An O atom (bonded to 1 Si at 1.56 Å and 1 Hf at 2.01 Å with an angle of 126°; 0.1 Å into the amorphous HfO2 from the SiO2/HfO2 interface nearest the channel's upper face) in a stack of Si0.5Ge0.5(001) channel strained to Si with HfO2/SiO2 as gate dielectric was studied in HSE06 hybrid DFT (remark: one small model of the interface; the alloy is an ordered stand-in), where its intrinsic-atomic-orbital (IAO) charge of O (ground state) equals -0.86 e. An added O atom (bonded to 2 Si at 1.60 to 1.63 Å with an angle of 122°; 2.9 Å into the amorphous Si3N4 from the interface) at interstitial O (charge +1; spin moment 1 μB; 2.9 Å into the amorphous Si3N4 from the interface) in a stack of SiO2 on Si3N4 was studied in HSE06 hybrid DFT (remark: one small model of the interface; atoms move off their sites), where its intrinsic-atomic-orbital (IAO) charge of O (ground state) equals -0.89 e. An O atom (bonded to 1 Zn at 1.93 Å and 2 Hf at 2.00 to 2.16 Å; 3.5 Å from the defect's centre; 1.2 Å into the amorphous HfO2 from the interface) at an O vacancy (charge +2; 2.0 Å into the amorphous InGaZn4O7 from the interface) in a stack of amorphous HfO2 film on amorphous InGaZn4O7 was studied in HSE06 hybrid DFT (remark: one small model of the interface; includes a wider rearrangement of the stack; atoms move off their sites), where its intrinsic-atomic-orbital (IAO) charge of O (ground state) equals -0.94 e. Within HSE06 hybrid DFT, an O atom (bonded to 1 H at 1.01 Å, 1 Zn at 2.02 Å and 2 In at 2.12 to 2.41 Å; bonded to the added H; 6.6 Å into the amorphous In3GaZn2O8 from the other interface) at Sn on In's site with added H (charge +2; 7.1 Å into the amorphous In3GaZn2O8 from the interface) in a stack of amorphous Al2O3 film on amorphous In3GaZn2O8 (remark: one small model of the interface) is found to have an intrinsic-atomic-orbital (IAO) charge of O (ground state) of -0.86 e.